DFT results

intermediate in the aqueous cleavage of the Ge-Ge bond of GeH-Ge at a corner of a ten-atom cage cut from germanium and capped with H, as on a (111) face (a cluster model of germanium) by OH⁻, 3 further explicit waters, etchant at 1 mol/L, direct path with no adduct; at this point: with the bond broken and a new group on the center; B3LYP-D4/C-PCM; Ge-Ge distance (bond to the leaving group) 4.786 Å; Ge-O distance (new bond) 1.850 Å; angle between the new bond and the bond to the leaving group 90 degrees
the first transition state in the aqueous cleavage of the Ge-Ge bond of Ge(GeH3)(OH)2-GeH3 (a cluster model of germanium) by F⁻, 2 further explicit waters, etchant at 1 mol/L, associative path; at this point: Ge-F forms; B3LYP-D4/C-PCM; Ge-Ge distance (bond to the leaving group) 2.444 Å; magnitude of the imaginary frequency 63 cm-1; Ge-F distance (forming bond) 2.694 Å; angle between the forming bond and the bond to the leaving group 79 degrees